Computed values

With HSE06, we obtain for S on N's site next to a vacancy of Al in wurtzite AlN [P63mc] (charge +1, spin 3/2, about Cs symmetry, nucleus: Al with 4 N at 1.87 to 1.88 Å, 1.88 Å from the atom with the most spin, mean of 2 alike) (remark: the ground state is unsure) a quadrupole coupling eQVzz/h of ²⁷Al of -2.86 MHz, a field-gradient asymmetry η of 0.88, a net spin on the atom (in its Voronoi cell) of 0.002 electrons, a net s spin on the atom (in its PAW sphere) of -0.003 electrons, a net p spin on the atom (in its PAW sphere) of -0.004 electrons and a net d spin on the atom (in its PAW sphere) of 0.005 electrons.
Calculations on a Zn(Al)-Hf(Al) pair in alpha-alumina [R-3c, No. 167] (charge -1, spin 1/2, about C1 symmetry, nucleus: Al with 6 O at 1.78 to 2.01 Å, 3.63 Å from the atom with the most spin) with PBEsol on HSE06 geometries yield a quadrupole coupling eQVzz/h of ²⁷Al of -6.36 MHz and a net spin on the atom (in its Voronoi cell) of 0.009 electrons.